Simulation summary

Task: estimate the r2SCAN+rVV10 on rescaled rev-vdW-DF2 geometries result for a single Mg_N substitution in the top atomic plane of the N-terminated (10-11) surface of ε-TaN (magnesium relaxes away from the ideal site) (remark: the same calculation in rev-vdW-DF2 missed its lab check on pure metals; reference state: metastable, as a structure with a displaced host atom lies over 1 eV lower).
Answer: energy change on moving the impurity to this site from an equivalent site 4.8 Å below the surface -8.65 eV

Q: What does RPBE on r2SCAN geometries give for B substituting for N at the cation-centred (111) coherent twin boundary in HfN (hafnium nitride) [Fm-3m] (remark: not checked against measurements; the reference site may not be converged)?
A: The E<sub>seg</sub> at the site nearest the fault plane, negative for binding is 0.124 eV and the segregation energy at the lowest-energy site near the fault (negative = bound) is -0.035 eV.

Q: What does BEEF-vdW on rescaled rev-vdW-DF2 geometries give for a single S-for-Ti substitution 4.2 Å deep in the Si-terminated C49-TiSi<sub>2</sub>(021) slab (cell axes a < c < b, S moves off the lattice site on relaxation) (remark: the same calculation in rev-vdW-DF2 missed its lab check on pure metals; the real surface would probably be partly covered by its own adatoms; reference state: metastable, as a structure with a displaced host atom lies lower)?
A: The energy change on moving the impurity to this site from an equivalent site 4.5 Å below the surface is 0.40 eV.

Q: What does BEEF-vdW on rescaled rev-vdW-DF2 geometries give for Sc in place of one Si atom 0.6 Å below the Ni-terminated δ-Ni2Si(100) surface (axes b < a < c) (remark: the same calculation in rev-vdW-DF2 missed its lab check on pure metals)?
A: The energy change on moving the impurity to this site from an equivalent site 3.5 Å below the surface is -0.17 eV.

Q: What does r2SCAN+rVV10 on rescaled rev-vdW-DF2 geometries give for Sc in place of one Rh atom 4.0 Å below the Rh(110) surface (remark: the same calculation in rev-vdW-DF2 missed its lab check on pure metals; reference state: run without spin, though it may be magnetic)?
A: The energy change on moving the impurity to this site from an equivalent site 5.2 Å below the surface is -0.13 eV.

Q: What does r²SCAN give for Cr on Pt's site at the coherent twin boundary on (111) in Pt [Fm-3m] (remark: not checked against measurements)?
A: The E<sub>seg</sub> at the site nearest the fault plane, negative for binding is 0.057 eV and the segregation energy at the lowest-energy site near the fault (negative = bound) is -0.024 eV.

Q: What does PBEsol on rescaled r2SCAN geometries (VASP) give for Si on Ag's site at the coherent twin boundary on (111) in Ag [Fm-3m] (remark: not checked against measurements)?
A: The E<sub>seg</sub> at the site nearest the fault plane, negative for binding is -0.037 eV.

Q: What does RPBE on r2SCAN geometries give for Au replacing Ti at the peak of the γ-surface path for a 1/3[-12-10] displacement on (10-10) in Ti (titanium) [P6<sub>3</sub>/mmc] (remark: not checked against measurements)?
A: The E<sub>seg</sub> at the site nearest the fault plane, negative for binding is -0.010 eV and the segregation energy at the lowest-energy site near the fault (negative = bound) is -0.259 eV.